DFT results

Formula & Case & Theory & Remark & Initial-state Zn 1s core-level shift (CLS) from the mean Zn binding energy in the defect-free film [eV] & Zn 1s BE shift (initial state only, same atom, defective minus pristine) [eV] \\
\hline
InGaZnO$_4$ in the amorphous phase & Zn atom (bonded to 5 O; to 4 O without the defect; 3.25 Å from the defect) at an O vacancy holding one H (charge -1; as H on metal; the missing O was bonded to 1 In and 2 Ga; nearest metals Ga at 1.5 Å, Zn at 1.6 Å, Zn at 2.3 Å, Ga at 2.5 Å and Ga at 3.0 Å) & r2SCAN & not checked against measurements; a learned potential made the glass; metals trap two of the electrons, and in HSE06 such forms are almost never as stable as charge +1; without the cell's charged background, about 0.2 eV higher per unit of positive charge; with the core hole its sign may differ & -0.22 & -0.27 \\